Simulation summary

Al1 Ru1 [Pm-3m, No. 221], titanium-on-aluminum substitution (Ti(Al)), CsCl prototype, 108 atoms in the defect-free supercell | DFT-r2SCAN | magnetic moment of Ti 0.00 μB